Calculated properties

We ran r2SCAN+rVV10, Reuss's bound at 300 K on SrB$_{2}$O$_{3}$(OH)$_{2}$ [P2$_{1}$] and found that its r2SCAN Reuss-averaged bulk modulus at 300 K is 80.8 GPa.
When TiMo$_{3}$B$_{8}$ [P2$_{1}$/m] is calculated with r2SCAN, Reuss's bound at 300 K, the r2SCAN Reuss-averaged bulk modulus at 300 K is 289.0 GPa.